Calculated properties

Ge3 Mo1 Si1 W1 (No. 8), (010) surface plane, film thickness 9.8 Å
functional: MACE-MPA-0 (machine-learned potential)
γ_surf: 1.98 J/m2